Simulation summary

Compound & Symmetry & Theory & ΔE relative to P63mc (form 1) [meV per atom] \\
\hline
3C-SiC & F-43m & non-SCC DFTB (tight binding) & -8.03 \\